Calculated properties

Q: What does r2SCAN meta-GGA give for PrFe4B4 [P42/n] (remark: 4f moments left out)?
A: The maximum local magnetic moment is 1.85 μ_B, the magnetization is 0.00 T, the absolute spin polarisation at the Fermi level is 0.00 % and the energy advantage of parallel spin alignment over the best alternative arrangement is -119 meV per magnetic atom.

Q: What does r2SCAN meta-GGA give for Sm5Zn4In [P4/mmm] (remark: 4f moments left out; the magnetic order is undecided)?
A: The maximum local magnetic moment is 0.10 μ_B, the magnetization is 0.01 T, the absolute spin polarisation at the Fermi level is 0.00 % and the energy advantage of parallel spin alignment over the best alternative arrangement is 2 meV per magnetic atom.

Q: What does HSEsol give for MnSc7In8Se16 [C2/m]?
A: The maximum local magnetic moment is 4.46 μ_B and the magnetization is 0.07 T.

Q: What does r2SCAN meta-GGA give for Cr2GaC [P63/mmc]?
A: The maximum local magnetic moment is 1.84 μ_B, the magnetization is 0.00 T, the absolute spin polarisation at the Fermi level is 0.00 % and the energy advantage of parallel spin alignment over the best alternative arrangement is -102 meV per magnetic atom.